DFT results

| crystal | symmetry | case | theory | remark | result | measured |
|---|---|---|---|---|---|---|
| SnPbO2 | No. 99 | isolated sheet, 2 ML | r2SCAN meta-GGA | doubtful | ionization energy 5.76 eV | - |
| Cd3STe2 | No. 119 | - | DFT (PBEsol) | doubtful: it includes the strain energy of another functional's geometry | energy of formation -0.41 eV/atom | - |
| Sn8AuPt(100) slab | No. 21 | film 12.9 angstroms in thickness | r2SCAN meta-GGA | doubtful: the cells may differ in a second way, such as a distortion that only some of them made, so their differences needn't come from the stated change | work function 4.30 eV | - |
| WTaS2Te2 | No. 8 | isolated sheet, 1-layer | r²SCAN+D3(BJ) | doubtful | work function 5.65 eV | - |
| β-tin Si | I41/amd | - | DFT-LDA | - | density of states within about 0.2 eV of the Fermi level 0.362 states/eV per atom; mean Fermi velocity 12.46 10⁵ m/s | - |
| ordered Mg2Si0.5Ge0.5(11-20) slab | No. 166 | film 6.7 angstroms in thickness | PET-OMat-S (machine-learned potential) | - | surface energy 0.79 J/m2 | - |
| CuCeSb2 | No. 129 | - | PET-OMat-S (machine-learned potential) | - | energy of formation -0.65 eV/atom | - |
| face-centered cubic La(001) slab | - | film 10.3 angstroms in thickness | RPBE | - | work function 2.59 eV | La (P63/mmc): work function 3.3 eV (value at 0 K) |
| Pb3S2Se | No. 164 | Te substitutional on Se, 1 out of 4 | DFT-LDA | doubtful | lattice constant c 10.35 Å | - |
| Pt3Se5S | - | isolated sheet | HSE06 hybrid DFT | doubtful | electron affinity 4.21 eV | - |
| In2TeS | - | sheet | DFT (PBEsol) | doubtful | electron affinity 4.19 eV | - |
| wurtzite Si0.5Ge0.5(11-20) slab | - | 7.8-Å-thick slab passivated with hydrogen | DFT (PBEsol) | - | ionization energy 4.76 eV | - |